Simulation summary

According to PET-OMat-S (machine-learned potential), Fe2Sn [P-3m1] has a minimum optical phonon frequency ω_min at the Γ point (imaginary modes negative) of 110.0 cm^-1.
At the PBEsol level, MnFe2PtNi4 [P4/mmm] shows a minimum optical phonon frequency ω_min at the Γ point (imaginary modes negative) of 128.1 cm^-1.
At the rVV10 level, C9H5N [P-1] (at 1 GPa) shows a minimum optical phonon frequency ω_min at the Γ point (imaginary modes negative) of 33.91 cm^-1.
According to r2SCAN, Au2CoSn [P4/mmm] (remark: doubtful: it relaxed to a cell whose proportions differ from the given one's by over 8%) has a minimum optical phonon frequency ω_min at the Γ point (imaginary modes negative) of 20.55 cm^-1.